First-principles data

HSE06-D3(BJ)//r2SCAN+rVV10 gives the reaction Al* + 3 F* + 2 H(Me2amd)(g) → Al vacancy + AlF(Me2amd)2(g) + 2 HF(g) (Me2amd = N,N'-dimethylacetamidinate) at a top Al atom (originally bonded to 6 F) on alpha-AlF3 (01-12), 6-fold coordinated site (surface unit cell of 1.92 nm²) (remark: r2SCAN+rVV10 missed its lab check on which materials etch) a net reaction energy per atom removed of 5.37 eV.

r2SCAN+rVV10 predicts that the reaction Hf* + 4 F* + CO(g) → Hf vacancy + HfF4(CO)(g) at a top Hf atom (originally bonded to 6 F) on non-crystalline HfOF2 (surface unit cell of 1.39 nm²) (remark: not checked against measurements; one site of one small amorphous model) has a net reaction energy per atom removed of 2.59 eV.

RPBE//r2SCAN+rVV10 gives the etch reaction CuCl2(s) + H2O(g) → CuCl(OH)(g) + HCl(g) of bulk crystalline CuCl2 (space group C2/m) (remark: only r2SCAN+rVV10 has a lab check's verdict) a net reaction energy per atom removed of 1.26 eV.

ωB97M-V//r2SCAN+rVV10 gives the reaction Y* + 3 CH3OH(g) → Y vacancy holding 3 H + Y(OCH3)3(g) at a top Y atom (originally bonded to 5 O) on clean Y2O3(111), bixbyite (D5_3) structure (surface unit cell of 1.94 nm²) (remark: r2SCAN+rVV10 missed its lab check on which materials etch) a net reaction energy per atom removed of 1.59 eV.

r2SCAN+rVV10 gives the reaction Ga* + 3 F* + 3 C2H6(g) → Ga vacancy + Ga(C2H5)3(g) + 3 HF(g) at a top Ga atom (originally bonded to 6 F) on GaF3(01-12) surface at a six-coordinate site (surface unit cell of 2.01 nm²) (remark: this method missed its lab check on which materials etch) a net reaction energy per atom removed of 7.87 eV.

ωB97M-V//r2SCAN+rVV10 gives the reaction La* + 3 F* + 3 Hacnac(g) → La vacancy + La(acnac)3(g) + 3 HF(g) (acnac = 4-iminopent-2-en-2-olate) at a top La atom (originally bonded to 9 F) on LaF3 surface with (0001) orientation (surface unit cell of 1.33 nm²) (remark: r2SCAN+rVV10 missed its lab check on which materials etch) a net reaction energy per atom removed of 6.73 eV.

rev-vdW-DF2//r2SCAN+rVV10 predicts that the reaction Hf* + 4 F* + 2 pyridine(g) → Hf vacancy + HfF4(py)2(g) (py = pyridine) at a top Hf atom (originally bonded to 6 F; already out on the surface, 6.3 Å from its lattice site) on fluorinated (-111)-oriented slab of monoclinic HfO2 with 18.3 × 10¹⁴ fluorine atoms per cm² (after surface restructuring, in a cell of 1.31 nm²) (remark: not checked against measurements; the surface has many rebuilt forms, and lower ones may exist; the surface is metastable, as it has a lower form) has a net reaction energy per atom removed of 0.01 eV.

RPBE//r2SCAN+rVV10 gives the etch reaction LaCl3(s) + PF3(g) → LaCl3(PF3)(g) of bulk LaCl3 (space group P63/m) (remark: only r2SCAN+rVV10 has a lab check's verdict) a net reaction energy per atom removed of 1.40 eV.